With ωB97X-D3(BJ), we obtain for gaseous Hf(CH2tBu)Cl3⁺ (doublet, rearranged, cation of: trichloro(neopentyl)hafnium) a Hirshfeld charge on the Hf atom of 0.66 e, a Hirshfeld charge on each Cl atom of -0.10 e, a Hirshfeld spin population on the Hf atom of 0.14, a lowest Hirshfeld spin population on one Cl atom of 0.01 and a highest Hirshfeld spin population on one Cl atom of 0.03.
Calculations on gaseous Hf(MeCp)Me(OMe)⁻ (singlet, anion of: methoxo(methyl)(methylcyclopentadienyl)hafnium) with ωB97X-D3(BJ) (remark: more diffuse functions might bind the anion more) yield a Hirshfeld charge on the Hf atom of 0.25 e, a Hirshfeld charge on the methylcyclopentadienyl ligand of -0.53 e, a Hirshfeld charge on the methyl ligand of -0.37 e and a Hirshfeld charge on the methoxo ligand of -0.35 e.
With ωB97X-D3(BJ), we obtain for gaseous HfCl3(NMe2)⁺ (doublet, cation of: trichloro(dimethylamido)hafnium) a Hirshfeld charge on the Hf atom of 0.78 e, a Hirshfeld charge on each Cl atom of -0.10 e, a Hirshfeld charge on the dimethylamido ligand of 0.51 e, a Hirshfeld spin population on the Hf atom of 0.03, a Hirshfeld spin population on each Cl atom of 0.01 and a Hirshfeld spin population on the dimethylamido ligand of 0.94.
With ωB97X-D3(BJ), we obtain for gaseous HfCp(OH)3⁺ (doublet, cation of: (cyclopentadienyl)trihydroxohafnium) a Hirshfeld charge on the Hf atom of 0.84 e, a Hirshfeld charge on the cyclopentadienyl ligand of 0.61 e, a Hirshfeld charge on each hydroxo ligand of -0.15 e, a Hirshfeld spin population on the Hf atom of 0.04, a Hirshfeld spin population on the cyclopentadienyl ligand of 0.88 and a lowest Hirshfeld spin population on one hydroxo ligand of 0.00.
With ωB97X-D3(BJ), we obtain for gaseous HfF(NMe2)3⁺ (doublet, cation of: tris(dimethylamido)fluorohafnium) a Hirshfeld charge on the Hf atom of 0.84 e, a Hirshfeld charge on the F atom of -0.27 e, a least positive Hirshfeld charge on one dimethylamido ligand of 0.01 e, a most positive Hirshfeld charge on one dimethylamido ligand of 0.42 e, a Hirshfeld spin population on the Hf atom of -0.03 and a Hirshfeld spin population on the F atom of 0.00.
Calculations on gaseous Hf(OMe)4⁺ (doublet, cation of: tetramethoxohafnium) with ωB97X-D3(BJ) yield a Hirshfeld charge on the Hf atom of 0.97 e, a least positive Hirshfeld charge on one methoxo ligand of -0.11 e, a most positive Hirshfeld charge on one methoxo ligand of 0.37 e, a Hirshfeld spin population on the Hf atom of 0.01, a lowest Hirshfeld spin population on one methoxo ligand of 0.02 and a highest Hirshfeld spin population on one methoxo ligand of 0.95.
Calculations on gaseous HfFCl⁺ (doublet, cation of: chlorofluorohafnium) with ωB97X-D3(BJ) yield a Hirshfeld charge on the Hf atom of 1.19 e, a Hirshfeld charge on the F atom of -0.17 e, a Hirshfeld charge on the Cl atom of -0.02 e, a Hirshfeld spin population on the Hf atom of 0.98, a Hirshfeld spin population on the F atom of 0.01 and a Hirshfeld spin population on the Cl atom of 0.01.
Calculations on gaseous HfF2Cl⁺ (singlet, cation of: chlorodifluorohafnium) with ωB97X-D3(BJ) yield a Hirshfeld charge on the Hf atom of 1.38 e, a Hirshfeld charge on each F atom of -0.18 e and a Hirshfeld charge on the Cl atom of -0.02 e.
Calculations on gaseous HfCl3(NEt2)⁺ (doublet, cation of: trichloro(diethylamido)hafnium) with ωB97X-D3(BJ) yield a Hirshfeld charge on the Hf atom of 0.74 e, a Hirshfeld charge on each Cl atom of -0.10 e, a Hirshfeld charge on the diethylamido ligand of 0.56 e, a Hirshfeld spin population on the Hf atom of 0.04, a Hirshfeld spin population on each Cl atom of 0.01 and a Hirshfeld spin population on the diethylamido ligand of 0.94.
With ωB97X-D3(BJ), we obtain for gaseous Hf(NH2)2(NMe2)2⁺ (doublet, cation of: diamidobis(dimethylamido)hafnium) a Hirshfeld charge on the Hf atom of 0.83 e, a Hirshfeld charge on each amido ligand of -0.12 e, a least positive Hirshfeld charge on one dimethylamido ligand of 0.01 e, a most positive Hirshfeld charge on one dimethylamido ligand of 0.39 e, a Hirshfeld spin population on the Hf atom of -0.01 and a Hirshfeld spin population on each amido ligand of 0.00.
Calculations on gaseous HfI3⁻ (singlet, anion of: hafnium triiodide) with ωB97X-D3(BJ) (remark: a ground state's spin is unsure) yield a Hirshfeld charge on the Hf atom of -0.03 e, a least positive Hirshfeld charge on one I atom of -0.33 e and a most positive Hirshfeld charge on one I atom of -0.31 e.
Calculations on gaseous HfCl4(thf)⁺ (doublet, cation of: tetrachloro(tetrahydrofuran)hafnium) with ωB97X-D3(BJ) yield a Hirshfeld charge on the Hf atom of 0.67 e, a least positive Hirshfeld charge on one Cl atom of -0.10 e, a most positive Hirshfeld charge on one Cl atom of 0.07 e, a Hirshfeld charge on the tetrahydrofuran ligand of 0.46 e, a Hirshfeld spin population on the Hf atom of 0.01 and a lowest Hirshfeld spin population on one Cl atom of 0.00.
With ωB97X-D3(BJ), we obtain for gaseous Hf(NMe2)3(OEt)⁺ (doublet, cation of: tris(dimethylamido)(ethoxo)hafnium) a Hirshfeld charge on the Hf atom of 0.78 e, a least positive Hirshfeld charge on one dimethylamido ligand of -0.05 e, a most positive Hirshfeld charge on one dimethylamido ligand of 0.40 e, a Hirshfeld charge on the ethoxo ligand of -0.12 e, a Hirshfeld spin population on the Hf atom of 0.00 and a lowest Hirshfeld spin population on one dimethylamido ligand of 0.01.
With ωB97X-D3(BJ), we obtain for gaseous Hf(NEtMe)4 (name: tetrakis(ethylmethylamido)hafnium (TEMAH)) a Hirshfeld charge on the Hf atom of 0.68 e, a least positive Hirshfeld charge on one ethylmethylamido ligand of -0.17 e and a most positive Hirshfeld charge on one ethylmethylamido ligand of -0.16 e.
With ωB97X-D3(BJ), we obtain for gaseous HfCl3(O2CH) (name: trichloro(formato)hafnium) a Hirshfeld charge on the Hf atom of 0.71 e, a least positive Hirshfeld charge on one Cl atom of -0.20 e, a most positive Hirshfeld charge on one Cl atom of -0.17 e and a Hirshfeld charge on the formato ligand of -0.16 e.
With ωB97X-D3(BJ), we obtain for gaseous Hf(OEt)2⁻ (doublet, anion of: diethoxohafnium) a Hirshfeld charge on the Hf atom of -0.19 e, a Hirshfeld charge on each ethoxo ligand of -0.41 e, a Hirshfeld spin population on the Hf atom of 0.99 and a Hirshfeld spin population on each ethoxo ligand of 0.01.